{"formula": "diamond cubic Si", "case": "V(Si)–Zn(Si), charge -2, spin 1, about C3v symmetry, nucleus: Si with 3 Si at 2.37 Å, with the most spin, mean of 3 alike", "xc": "DD-PBE0 on HSE06 geometries", "remark": "the isotropic part lacks core polarization", "²⁹Si isotropic hyperfine coupling constant [MHz]": -215, "²⁹Si anisotropic HFCC A_aniso (A∥ = A_iso + 2A_aniso) [MHz]": -15.8}